C2H5LiS (lithium ethanethiolate) in P21/c
functional: r2SCAN+rVV10
computed energy gap: 3.58 eV

TlBiS2 (thallium bismuth sulfide) in R-3m
functional: r2SCAN+rVV10
average QTAIM charge of Tl: 0.61 e
average QTAIM charge of Bi: 1.35 e
average QTAIM charge of S: -0.98 e

Hf3Mn2Rh in P4/mmm
functional: DFT (r2SCAN)
unscreened Drude plasma frequency ħω_p: 3.54 eV
smallest principal Drude plasma energy ħω_p: 3.06 eV
lowest volume plasmon energy Ep: 15.99 eV
solar absorptivity of the opaque material: 45 %
visible light transmittance of a 10 nm film: 22 %
hyperbolic bandwidth: 0.00 eV

MnY2BaS5 in I4/mcm
functional: DFT (r2SCAN)
VB1–VB2 splitting in the spin channel of the VBM: 0.00 eV

MnTi3 in P4/mmm
functional: DFT (r2SCAN)
ΔHf: -0.01 eV atom⁻¹

TiNiZn in P-62m
functional: DFT (r2SCAN)
real part of the dielectric constant at a wavelength of 633 nm: 0.69
ε2 at 633 nm: 29

CaCu3Ga2Ru2O12 in Pn-3
functional: r2SCAN+U
E_VBM − E_VBM(opposite spin): 0.40 eV
spin splitting between the conduction band edges: 0.91 eV

LaPt6Ga4 in P-6m2
functional: DFT (r2SCAN)
real part of the dielectric constant at a wavelength of 633 nm: -0.91
ε2 at 633 nm: 22

Sn5Co3Ge in C2/m
functional: DFT (r2SCAN)
shear modulus: 47.2 GPa
E-modulus: 120 GPa
Poisson's ratio ν: 0.27
volumetric mass density: 7.54 g/cm³
bulk modulus: 85.1 GPa
universal anisotropy index A^U: 2.3

MnSn2S4 in Imma
functional: DFT (r2SCAN)
dNN(Mn–S): 2.49 Å
dNN(Sn–S): 2.60 Å

CuRb2ClF3 in Aea2
functional: r2SCAN+U
copper site moment: 0.75 μB
chlorine site moment: 0.05 μB

GaKH2 in Pnma
functional: DFT (r2SCAN)
absolute value of eQV_zz/h at the gallium nucleus: 24.7 MHz
highest-frequency Ga NQR line: 13.0 MHz

Pt2YCa in Pmn21
functional: DFT (r2SCAN)
Bader volume averaged over Ca sites: 13.8 Å^3
Bader volume averaged over Y sites: 15.2 Å^3
Bader volume averaged over Pt sites: 30.6 Å^3

K2NpBr2Cl4 in C2/m
functional: r2SCAN+rVV10
computed direct band gap: 1.73 eV
computed band gap with SOC: 1.61 eV

V3P in I-4
functional: DFT (r2SCAN)
unscreened Drude plasma frequency ħω_p: 1.68 eV
smallest principal Drude plasma energy ħω_p: 1.61 eV
lowest volume plasmon energy Ep: 21.83 eV
solar absorptivity of the opaque material: 38 %
visible light transmittance of a 10 nm film: 16 %
hyperbolic bandwidth: 0.00 eV

Mo2AmTlO8 in P4/nnc
functional: hybrid DFT (HSE06)
computed energy gap: 3.12 eV

Ti5Si2P2 in Cmce
functional: DFT (r2SCAN)
unscreened Drude plasma frequency ħω_p: 2.02 eV
smallest principal Drude plasma energy ħω_p: 1.73 eV
lowest volume plasmon energy Ep: 19.37 eV
solar absorptivity of the opaque material: 46 %
visible light transmittance of a 10 nm film: 31 %
hyperbolic bandwidth: 0.00 eV

HfZr3S8 in R-3m
functional: r2SCAN+rVV10
Hf 5d orbital occupancy per atom: 2.6
Zr 4d orbital occupancy per atom: 2.6
S 3p orbital occupancy per atom: 4.6
mean energy of the filled sulfur 3p states measured from the valence band edge: -2.32 eV

GaLa4Se2S in P2/m
functional: r2SCAN+rVV10
average volume per atom: 28.3 Å³/atom

Ca4PBr5 in C2/m
functional: r2SCAN+rVV10 shifted to the HSE06 gap
n (λ = 589 nm, E nearly ⊥ ab): 2.02
refractive index at 589 nm for light polarized at 3° to a: 2.05
refractive index along the b axis at 589 nm: 2.08

CuPdScY in F-43m
functional: DFT (r2SCAN)
second-order elastic constant C11: 138 GPa
second-order elastic constant C12: 73.0 GPa
second-order elastic constant C44: 24.5 GPa

LiSrMnCl6 in C2
functional: r2SCAN+U+rVV10
E_VBM − E_VBM(opposite spin): 0.52 eV
spin splitting between the conduction band edges: 2.73 eV

RhNi2Te4 in P-1
functional: DFT (r2SCAN)
reflectance at a wavelength of 450 nm: 48 %
reflectance at a wavelength of 550 nm: 51 %
reflectance at a wavelength of 633 nm: 53 %
reflectance at a wavelength of 650 nm: 53 %

ReK3H6 in Fm-3m
functional: hybrid DFT (HSE06)
computed energy gap: 1.52 eV

MgScY2O in P4/mmm
functional: DFT (r2SCAN)
absolute value of eQV_zz/h at the oxygen nucleus: 0.330 MHz
highest-frequency O NQR line: 0.099 MHz

Sb6O13 in P21/m
functional: DFT (r2SCAN)
ΔHf: -1.41 eV atom⁻¹
expt.: Sb6O13 (Fd-3m): formation enthalpy = -2805.8 kJ/mol (298 K)

GaMn2Sr3O9 in P-3m1
functional: r2SCAN+U
volume-normalised absorption cross-section of a small spherical particle in water over 400–700 nm: 8.8 μm²/μm³
volume-normalised absorption cross-section of a small spherical particle in water over 700–1350 nm: 2.1 μm²/μm³

Ru2YGe2B in P4/mmm
functional: DFT (r2SCAN)
real part of the dielectric constant at a wavelength of 633 nm: 2.1
ε2 at 633 nm: 12

Sc2RuIn2 in I4/mmm
functional: DFT (r2SCAN)
volume-normalised absorption cross-section of a small spherical particle in water over 400–700 nm: 12 μm²/μm³
volume-normalised absorption cross-section of a small spherical particle in water over 700–1350 nm: 3.1 μm²/μm³

GdRbTeSe in R3m
functional: r2SCAN+rVV10
absolute value of eQV_zz/h at the gadolinium nucleus: 77.3 MHz
highest-frequency Gd NQR line: 38.7 MHz
EFG tensor eigenvalue Vzz for Te: 1.66 ×10²¹ V/m²
(Vxx − Vyy)/Vzz at the Te site: 0.01
EFG tensor eigenvalue Vzz for Se: -1.03 ×10²¹ V/m²
(Vxx − Vyy)/Vzz at the Se site: 0.04

HgAg2GeO4 in Fmm2
functional: DFT (r2SCAN)
interband ε2 at 3 eV: 1.9
interband ε2 at 5 eV: 3.0

PtLi7O6 in R3
functional: DFT (r2SCAN)
platinum site moment: 0.31 μB